compound & symmetry & system & theory & result \\
\hline
ordered ScSe$_{0.2}$S$_{0.8}$ & R-3m, no. 166 & - & DFT (PBEsol) & logarithmic mean energy of the phonons that couple 18.1 meV; London penetration depth without defects 51 nm; coherence length without defects 85 nm; spread of the superconducting gap over the Fermi surface 49 %; product of λ and the phonons' mean square energy 313 meV² \\
InSb$_{4}$Te$_{7}$ & P-3m1, no. 164 & - & DFT (PBEsol) & logarithmic mean energy of the phonons that couple 8.0 meV; London penetration depth without defects 131 nm; coherence length without defects 231 nm; spread of the superconducting gap over the Fermi surface 27 %; product of λ and the phonons' mean square energy 54 meV² \\
Ho$_{3}$N$_{2}$Se & P6$_{3}$/mmc, no. 194 & - & DFT (PBEsol) & logarithmic mean energy of the phonons that couple 24.9 meV; product of λ and the phonons' mean square energy 255 meV² \\
Ge2Se3 & P-3m1 & - & DFT (PBEsol) & logarithmic mean energy of the phonons that couple 10.7 meV; London penetration depth without defects 58 nm; coherence length without defects 148 nm; spread of the superconducting gap over the Fermi surface 44 %; product of λ and the phonons' mean square energy 125 meV² \\
Ti$_{2}$InC MAX phase & - & - & DFT (PBEsol) & logarithmic mean energy of the phonons that couple 30.6 meV; product of λ and the phonons' mean square energy 206 meV² \\
Y$_{3}$ZnS$_{2}$ & Cmcm, no. 63 & spin-orbit: if heavy & DFT (r2SCAN) & logarithmic mean energy of the phonons that couple 12.4 meV; London penetration depth without defects in r2SCAN, with any correction for spin-orbit coupling 68 nm; coherence length without defects in r2SCAN, with any correction for spin-orbit coupling 274 nm; spread of the superconducting gap over the Fermi surface in r2SCAN, with any correction for spin-orbit coupling 52 %; product of λ and the phonons' mean square energy in r2SCAN, with any correction for spin-orbit coupling 138 meV² \\
Sc$_{3}$S$_{4}$ & Cmmm, no. 65 & - & DFT (PBEsol) & logarithmic mean energy of the phonons that couple 26.4 meV; product of λ and the phonons' mean square energy 194 meV² \\
SmNi2As2 & P4/nmm, No. 129 & - & DFT (PBEsol) & logarithmic mean energy of the phonons that couple 12.3 meV; London penetration depth without defects 58 nm; coherence length without defects 3193 nm; product of λ and the phonons' mean square energy 91 meV² \\